* InGaZnO₄ in a low-density amorphous state at 5.53 g/cm³, In atom (bonded to 6 O at 2.05 to 2.42 Å), sample 8, generated by quenching, no defect introduced: HSE06 on r²SCAN geometries (remark: such values missed their lab check, which had only other elements; a learned potential made the glass) ¹¹⁵In C_Q -215 MHz